Simulation summary

We ran r²SCAN on pyrochlore yttrium iridate and found that its atomic volume is 11.9 A^3/atom.
We ran r²SCAN on a random mixed crystal of CuB0.875Ga0.125Se2 (I-42d) and found that its atomic volume is 17.5 A^3/atom.
We ran r²SCAN on Ni20Mg3P6 (Fm-3m) and found that its atomic volume is 11.5 A^3/atom.
We ran r²SCAN on Y5S7 (C2/m) and found that its atomic volume is 22.9 A^3/atom.